Q: What does r²SCAN give for V4Fe5Ga (space group P4/mmm)?
A: The K0 is 114 GPa.

Q: What does r²SCAN give for La2Rh3Ga (space group R-3m)?
A: The Vzz(La) is 9.53 ×10²¹ V/m², the La-site field-gradient asymmetry parameter is 0.00, the abs(CQ) for La is 47.5 MHz, the position of the highest-frequency peak in the lanthanum NQR spectrum is 10.2 MHz, the Vzz(Rh) is 13.8 ×10²¹ V/m² and the Rh-site field-gradient asymmetry parameter is 0.50.